Calculated properties

GGA-PBEsol gives Co2PtCu (Pmmm) an elastic Debye temperature of 404.8 K.

HSE06 hybrid DFT predicts that Hf4IrZn3 (Pmmm) has an elastic Debye temperature of 263.8 K.

GGA-PBEsol gives MoAs (P6_3/mmc, hexagonal) an elastic Debye temperature of 478.8 K.

GGA-PBEsol predicts that monoclinic CaSi2O5 has an elastic Debye temperature of 678.5 K.

GGA-PBEsol predicts that Mg2AgGaSeO3 (Cm, monoclinic) has an elastic Debye temperature of 304.1 K.

r2SCAN meta-GGA gives KGaBr6 (P1, triclinic) (same cell size and shape as RbGaBr6) an elastic Debye temperature of 81.74 K.

SevenNet-l3i5 (machine-learned potential) predicts that GaIn3AlN5 (Imm2) has an elastic Debye temperature of 443.0 K.

HSEsol predicts that AuPd4In (Cmmm, orthorhombic) has an elastic Debye temperature of 261.0 K.